tetragonal titanium trialuminide in I4/mmm, bound P–vacancy pair, with the vacancy on the Al site,, symmetry-distinct Al site of lowest energy, 4 P–Ti and 8 P–Al contacts, vacancy creation included, P2 gas and elemental Al as reservoirs
functional: PBEsol on rescaled r2SCAN geometries
remark: not checked against measurements
dissolution energy neglecting zero-point vibrations: -1.84 eV
energy of solution corrected for zero-point vibrations using r2SCAN frequencies: -1.82 eV

cubic silver in Fm-3m, lithium at a substitutional site
functional: RPBE on r2SCAN geometries
remark: not checked against measurements
Li defect formation energy (reference: elemental bulk Li): -0.58 eV

gold interstitial in amorphous Al2O3, charge state q = 0, lowest-energy site per supercell, averaged over supercells
functional: DD-PBE0 on r2SCAN geometries
remark: not checked against measurements; a learned potential made the glass
solution energy referenced to the isolated Au atom: 0.24 eV

an extra Ti atom in amorphous SiO2, charge 0, mean over cells' lowest sites
functional: r2SCAN+rVV10 on r2SCAN geometries
remark: not checked against measurements; a learned potential made the glass
E_sol vs. bulk Ti: 1.34 eV
solution energy referenced to the isolated Ti atom: -3.53 eV

tetragonal Ti2CN in I41/amd, bound B–vacancy pair, with the vacancy on the Ti site,, B in a Ti vacancy surrounded by 1 N and 2 C, vacancy creation included, B supplied by B2H6 decomposition to H2, removed Ti to pure Ti
functional: r2SCAN+rVV10 on rescaled r2SCAN geometries
remark: not checked against measurements
dissolution energy neglecting zero-point vibrations: 5.16 eV
energy of solution corrected for zero-point vibrations using r2SCAN frequencies: 4.84 eV

non-crystalline Zr2Al2O7, one N2 molecule, min.-energy site, 1 cell, d(center–nearest atom) = 2.51 Å in pristine glass, min. contact d(N···Al) = 2.16 Å
functional: r2SCAN+rVV10
remark: not checked against measurements; a learned potential made the glass; for the intact gas, which may also react with the glass
binding energy of the dissolved species in the host (free gas as zero, negative if bound): 0.88 eV
ZPE correction to the solution energy: 0.09 eV

cubic rhodium aluminide in Pm-3m, sulfur interstitial defect, energetically preferred site, S with 2 Al and 4 Rh neighbors, referenced to S2 gas
functional: r2SCAN+rVV10 on rescaled r2SCAN geometries
remark: not checked against measurements; the small cell strains the interstitial, raising its energy
dissolution energy neglecting zero-point vibrations: 5.06 eV
energy of solution corrected for zero-point vibrations using r2SCAN frequencies: 5.11 eV

cubic trimolybdenum silicide in Pm-3n, iridium interstitial defect
functional: optB86b-vdW on r2SCAN geometries
remark: not checked against measurements
Ir defect formation energy (reference: elemental bulk Ir): 5.51 eV

NbAl3 in I4/mmm, Hf on Nb's site
functional: RPBE on r2SCAN geometries
remark: not checked against measurements
solution energy of Hf relative to bulk Hf and bulk Nb: 0.35 eV

added iridium atom in amorphous SiO2 of normal density made by bond switching, charge state q = 0, lowest-energy site per supercell, averaged over supercells
functional: r²SCAN
remark: not checked against measurements; the glass is a bond-switching model
E_sol vs. bulk Ir: 4.68 eV
solution energy referenced to the isolated Ir atom: -2.43 eV

hexagonal zirconium in P63/mmc, chromium at a substitutional site
functional: optB86b-vdW on r2SCAN geometries
remark: not checked against measurements
Cr defect formation energy (reference: elemental bulk Cr): 1.21 eV

hexagonal molybdenum monocarbide in P-6m2, lithium interstitial defect
functional: RPBE on r2SCAN geometries
remark: not checked against measurements
Li defect formation energy (reference: elemental bulk Li): 2.50 eV